First-principles data

With r²SCAN, we obtain for CaLa2Y2 intermetallic [R-3m] a real part of the dielectric function at 633 nm of -5.0 and an imaginary part of the relative permittivity at 633 nm of 21.
Calculations on Ca2Ni4Ge3As [P4mm] with r²SCAN yield a real part of the dielectric function at 633 nm of 0.58 and an imaginary part of the relative permittivity at 633 nm of 8.8.
With r²SCAN, we obtain for SrNi2As2 (strontium nickel arsenide) [P4/nmm] a real part of the dielectric function at 633 nm of -4.1 and an imaginary part of the relative permittivity at 633 nm of 9.1.
With r2SCAN+rVV10, we obtain for La6GeP2Te3 [C2/m] a real part of the dielectric function at 633 nm of 6.4 and an imaginary part of the relative permittivity at 633 nm of 3.9.
With r²SCAN, we obtain for Cu5Sn intermetallic [F-43m] a real part of the dielectric function at 633 nm of -14 and an imaginary part of the relative permittivity at 633 nm of 19.
With r²SCAN, we obtain for Ca2LaCu4Si4 (calcium lanthanum copper silicide) [Immm] a real part of the dielectric function at 633 nm of -1.3 and an imaginary part of the relative permittivity at 633 nm of 11.
With r²SCAN, we obtain for La2Pt4In3Ge (lanthanum platinum indium germanide) [P-4m2] a real part of the dielectric function at 633 nm of -5.7 and an imaginary part of the relative permittivity at 633 nm of 14.
Calculations on Sr2Pt4Ga3As [P-4m2] with r²SCAN yield a real part of the dielectric function at 633 nm of -11 and an imaginary part of the relative permittivity at 633 nm of 15.
Calculations on TiNi2P2 (titanium nickel phosphide) [P-3m1] with r²SCAN yield a real part of the dielectric function at 633 nm of 2.2 and an imaginary part of the relative permittivity at 633 nm of 20.
Calculations on La2PdPt3Si4 [P-4m2] with r²SCAN yield a real part of the dielectric function at 633 nm of -0.94 and an imaginary part of the relative permittivity at 633 nm of 12.
With r²SCAN, we obtain for CuSnO(AsO4) [C2/c] a real part of the dielectric function at 633 nm of 3.4 and an imaginary part of the relative permittivity at 633 nm of 1.1.
With r²SCAN, we obtain for YPtCu4 intermetallic [F-43m] a real part of the dielectric function at 633 nm of -2.7 and an imaginary part of the relative permittivity at 633 nm of 15.
With r²SCAN, we obtain for BaIr2Ga9 intermetallic [P6/mmm] a real part of the dielectric function at 633 nm of 8.6 and an imaginary part of the relative permittivity at 633 nm of 41.
With r²SCAN, we obtain for Y4SiSe2S [P2/m] a real part of the dielectric function at 633 nm of 3.7 and an imaginary part of the relative permittivity at 633 nm of 5.8.
Calculations on PtZn5 intermetallic [P-62m] with r²SCAN yield a real part of the dielectric function at 633 nm of -8.6 and an imaginary part of the relative permittivity at 633 nm of 12.
Calculations on Ba2GaSn3 intermetallic [Cm] with r²SCAN yield a real part of the dielectric function at 633 nm of 9.3 and an imaginary part of the relative permittivity at 633 nm of 16.
Calculations on Y5CoAg2 intermetallic [Pbam] with r²SCAN yield a real part of the dielectric function at 633 nm of -4.0 and an imaginary part of the relative permittivity at 633 nm of 17.
Calculations on MgCoRhSi (magnesium cobalt rhodium silicide) [F-43m] with r²SCAN yield a real part of the dielectric function at 633 nm of -0.50 and an imaginary part of the relative permittivity at 633 nm of 18.
Calculations on Nb2PdSn [Immm] with r²SCAN yield a real part of the dielectric function at 633 nm of 0.02 and an imaginary part of the relative permittivity at 633 nm of 22.
With r²SCAN, we obtain for Sr2Ni4AlGe3 (strontium nickel aluminum germanide) [P-4m2] a real part of the dielectric function at 633 nm of -7.1 and an imaginary part of the relative permittivity at 633 nm of 13.
Calculations on HfTi2Mo intermetallic [Immm] with r²SCAN yield a real part of the dielectric function at 633 nm of 4.0 and an imaginary part of the relative permittivity at 633 nm of 22.
With r²SCAN, we obtain for Zr6Rh5Zn intermetallic [Immm] a real part of the dielectric function at 633 nm of -5.3 and an imaginary part of the relative permittivity at 633 nm of 15.
Calculations on CaAuZnAl2 intermetallic [Imm2] with r²SCAN yield a real part of the dielectric function at 633 nm of -8.9 and an imaginary part of the relative permittivity at 633 nm of 18.
With r²SCAN, we obtain for CrMn6Ge6 [P6/mmm] a real part of the dielectric function at 633 nm of 7.1 and an imaginary part of the relative permittivity at 633 nm of 24.